With PBEsol, we obtain for the (1 0 0) surface of AlBiO4 in Cmmm (9.7-Å-thick slab) a work function of 6.96 eV.